1. yttrium lutetium oxide (YLuO3) (space group Pnma, #62), +1.5% biaxial strain parallel to (100): PBE0 calculated smallest direct gap 6.602 eV
2. CsLuCl2Br2 (space group R3m): SevenNet-l3i5 (machine-learned potential) volume 34.8 Å³/atom
3. C7H3IN4 (space group P21, #4), under 3 GPa: GLLB-SC electron effective mass 3.66 m_e
4. Sr2Ca2AsBiO (space group I4mm, #107), -3% biaxial strain parallel to (110): DFT (PBEsol) volume 24.9 Å³/atom
5. La2Ir3CuGa4 (space group P-4m2), -1% biaxial strain in the (110) plane: PET-OMAD-S (machine-learned potential) volume 18.4 Å³/atom
6. Na2HgSnS2Te2 (space group Fmm2, #42): PET-MAD-S 1.6 (machine-learned potential) formation energy -0.66 eV/atom
7. Mg2Pt9Ni intermetallic (space group P4/mmm, #123): r2SCAN meta-GGA elastic constant C33 307.7 GPa, elastic constant C44 109.5 GPa, Poisson's ratio (Hill average) 0.327, longitudinal speed of sound in a polycrystal 4.418 km/s, transverse speed of sound in a polycrystal 2.239 km/s, elastic Debye temperature 304.2 K
8. Co3Pt4Cu5 intermetallic (space group P3m1, #156), +0.75% strain applied along the [11-20] axis: HISS magnetic moment 0.43 μB/atom
9. Zr4RhPdP2 (space group Pm): optB88-vdW calculated band gap 0.00 eV
10. La3Cu2Zn4 intermetallic (space group C2/m, #12), under +3.6% shear between [100] and [010]: HSE06 hybrid DFT calculated band gap 0.00 eV
11. InAlS2 (space group C2/c): SevenNet-l3i5 (machine-learned potential) (remark: doubtful: it relaxed to a cell whose proportions differ from the given one's by over 8%) shear modulus (Hill average) 7.12 GPa, Young's modulus (Hill average) 17.87 GPa, Poisson's ratio (Hill average) 0.256, longitudinal speed of sound in a polycrystal 2.569 km/s, transverse speed of sound in a polycrystal 1.472 km/s, elastic Debye temperature 164.3 K
12. ZrTiTa12W2 intermetallic (space group Fm-3, #202): AM05 density of states within about 0.4 eV of the Fermi level 1.020 states/eV per atom
13. YCoAl4 intermetallic (space group Cmcm, #63): r2SCAN meta-GGA (remark: doubtful: it includes the strain energy of another functional's geometry) formation energy -0.51 eV/atom
14. Pt3GeS4 (space group Pmm2, #25): DFT (PBEsol) volume 18.8 Å³/atom
15. YNiIn intermetallic (space group C2/m, #12): r2SCAN meta-GGA formation energy -0.53 eV/atom
16. CuAs2O6 (space group P-1): WC largest spin moment on one atom 0.560 μB